Calculated properties

MACE-MPA-0 (machine-learned potential) predicts that MgCd₃Zn₂O₆ (space group Cm, No. 8) (remark: without LO-TO splitting) has a top optical phonon of 550 cm-1.